Computed values

r²SCAN predicts that Ti3Al (space group Pmmn) has a net spin moment of 0.00 μ_B/atom.
r2SCAN+rVV10 predicts that Cs2InAmI6 (space group Fm-3m) has a net spin moment of 0.00 μ_B/atom.
r2SCAN+U predicts that FeAs2O6 (space group C2/m) has a net spin moment of 0.00 μ_B/atom.
r2SCAN+U+rVV10 predicts that Cs4CuSb2Br12 (space group C2/m) has a net spin moment of 0.00 μ_B/atom.